[HSE06 on r²SCAN geometries] amorphous InGaZnO_x (In/Ga/Zn molar ratio 10/1/1), O atom (bonded to 3 In at 2.08 to 2.11 Å), quenched structure 4, no defects (remark: such values missed their lab check; a learned potential made the glass): ¹⁷O quadrupole coupling constant (C_Q) = 5.08 MHz
[rev-vdW-DF2//r²SCAN+rVV10] pristine (100) surface of TiN, reaction [C4H9S]* + Mo(PhEt)2 → [C4H9S]Mo(PhEt)* + PhEt (Mo(PhEt)2 = bis(ethylbenzene)molybdenum) at a full inhibitor layer of butanethiol (bound by BuSH → C4H9S* + ½ H2; 5.6 per nm²), less one molecule per cell,, in-plane cell area 1.78 nm² (remark: not checked against measurements; a product has no bond to the surface, and might desorb; a structure isn't fully relaxed; the reference layer relaxed to a lower form): reaction energy between isolated reactants and isolated products = 1.64 eV